DFT results

lanthanum yttrium sulfide in P21/m, (100)-oriented surface, film 15.6 angstroms in thickness
functional: PET-OMAD-S (machine-learned potential)
surface energy γ: 0.5 J/m²

RbMgMnCl6 in C2, (100)-oriented surface, film 13.0 angstroms in thickness
functional: HSE06
surface energy γ: 0.1 J/m²

VWGe4 in P4/mmm, (110)-oriented surface, film 9.3 angstroms in thickness
functional: r²SCAN
surface energy γ: 1.7 J/m²

Pt2Ni5Ga2 in C2/m, (001)-oriented surface, film 11.0 angstroms in thickness
functional: PBEsol
surface energy γ: 1.8 J/m²

Hf2ZrTiN4 in R-3m, (11-20)-oriented surface, film 7.9 angstroms in thickness
functional: optPBE-vdW
remark: doubtful: it includes the strain energy of another functional's geometry
surface energy γ: 2.8 J/m²

NiAs-type titanium(II) selenide, (11-20)-oriented surface, film 6.7 angstroms in thickness
functional: SevenNet-0 (machine-learned potential)
surface energy γ: 0.6 J/m²

Ca2Cu3 in P-3m1, (10-10) surface, 10.6 Å film
functional: r2SCAN+rVV10
surface energy γ: 1.2 J/m²

Pd2B in Pnnm, (001)-oriented surface, film 4.7 angstroms in thickness
functional: LDA
remark: doubtful: it includes the strain energy of another functional's geometry
surface energy γ: 2.5 J/m²

Pt2CuIn4 in R-3m, (10-11)-oriented surface, film 7.4 angstroms in thickness
functional: PBEsol
surface energy γ: 0.9 J/m²

Co3Ni in Pmmn, (001) surface, 12.8 Å film
functional: SevenNet-0 (machine-learned potential)
surface energy γ: 1.9 J/m²

CoPdNi3 in Cm, (010) surface, 5.1 Å film
functional: EAM (force field)
surface energy γ: 1.9 J/m²

SrZnCl4 in I41/a, (001)-oriented surface, film 14.3 angstroms in thickness
functional: PET-OMAD-S (machine-learned potential)
surface energy γ: 0.2 J/m²

CdZn4O5 in I-4, (100) surface, 11.0 Å film
functional: MACE-MPA-0 (machine-learned potential)
surface energy γ: 1.2 J/m²

InAl3As3Sb in P3m1, (11-20)-oriented surface, film 8.3 angstroms in thickness
functional: r2SCAN+rVV10+SOC
remark: doubtful: it includes the strain energy of another functional's geometry
surface energy γ: 0.7 J/m²

TiCuGeSi in P4/nmm, (100) surface, 9.0 Å film
functional: r²SCAN
surface energy γ: 2.0 J/m²

BaCaCdAs2 in Cmc21, (100)-oriented surface, film 6.6 angstroms in thickness
functional: TM
remark: doubtful: it includes the strain energy of another functional's geometry
surface energy γ: 1.0 J/m²

Zr3TiAs4 in P3m1, (11-20)-oriented surface, film 7.5 angstroms in thickness
functional: HSE06
remark: doubtful: it includes the strain energy of another functional's geometry
surface energy γ: 1.5 J/m²

TlSe-type InGaSe2, (100)-oriented surface, film 8.1 angstroms in thickness
functional: r2SCAN+SOC
remark: doubtful: it includes the strain energy of another functional's geometry
surface energy γ: 0.1 J/m²

LiGaPb2O6 in P-31m, (10-10)-oriented surface, film 4.7 angstroms in thickness
functional: PBEsol
surface energy γ: 1.4 J/m²

Mg3VRh4 in P4/mmm, (110)-oriented surface, film 8.6 angstroms in thickness
functional: r²SCAN
surface energy γ: 1.8 J/m²

TaNbC2 in I41/amd, (001)-oriented surface, film 11.1 angstroms in thickness
functional: OFR2
remark: doubtful: it includes the strain energy of another functional's geometry
surface energy γ: 1.7 J/m²

Ga2Al3P3Sb2 in Imm2, (100)-oriented surface, film 8.1 angstroms in thickness
functional: WC
remark: doubtful: it includes the strain energy of another functional's geometry
surface energy γ: 0.7 J/m²

MnFe4Ni in Amm2, (010)-oriented surface, film 7.1 angstroms in thickness
functional: LDA
remark: doubtful: it includes the strain energy of another functional's geometry
surface energy γ: 3.2 J/m²

Zr3TiO8 in Cmmm, (010)-oriented surface, film 10.2 angstroms in thickness
functional: rigid-ion Morse (force field)
surface energy γ: 2.1 J/m²

CdGa2GeO6 in C2/c, (001)-oriented surface, film 7.9 angstroms in thickness
functional: HSE06
remark: doubtful: it includes the strain energy of another functional's geometry
surface energy γ: 1.2 J/m²

Ti2ZnAl3 in P63/mmc, (10-10)-oriented surface, film 8.9 angstroms in thickness
functional: BEEF-vdW
remark: doubtful: it includes the strain energy of another functional's geometry
surface energy γ: 1.7 J/m²

ZnSb2 in P21/c, (001)-oriented surface, film 8.6 angstroms in thickness
functional: r2SCAN+SOC
remark: doubtful: it includes the strain energy of another functional's geometry
surface energy γ: 0.5 J/m²

Co3Pd in P63/mmc, (10-10) surface, 8.9 Å film
functional: PBEsol
surface energy γ: 2.2 J/m²

WRh8 in I4/mmm, (110)-oriented surface, film 11.4 angstroms in thickness
functional: rev-vdW-DF2
remark: doubtful: it includes the strain energy of another functional's geometry
surface energy γ: 2.7 J/m²

Hf2CuSi4 in Cmcm, (001) surface, 5.5 Å film
functional: r²SCAN
remark: doubtful: it includes the strain energy of another functional's geometry
surface energy γ: 2.0 J/m²

NbMo4 in Fmmm, (010)-oriented surface, film 9.0 angstroms in thickness
functional: HISS
remark: doubtful: it includes the strain energy of another functional's geometry
surface energy γ: 3.3 J/m²

Ti4FeZn in P4/mmm, (110) surface, 6.2 Å film
functional: SevenNet-l3i5 (machine-learned potential)
surface energy γ: 1.4 J/m²